Computed values

CdZnTe2 (space group P3m1) by r²SCAN => me* 0.10 m0
L10 NiFe (space group P4/mmm) by EAM (force field) => lowest optical phonon frequency at Γ (imaginary shown as negative) 376.8 cm-1